Calculated properties

* Sr2Cd4AlInSi2 (C2): r2SCAN wavenumber of the lowest-lying optical phonon at the Brillouin zone centre (negative if imaginary) 49.98 cm⁻¹
* Al4P2AsSb (Pmm2), P = 1.5 GPa: r2SCAN wavenumber of the lowest-lying optical phonon at the Brillouin zone centre (negative if imaginary) 74.88 cm⁻¹, directionally averaged lattice thermal conductivity κL at room temperature 39.94 W/(m K), isotropic average of the lattice thermal conductivity tensor at room temperature in the absence of isotopic disorder 40.63 W/(m K)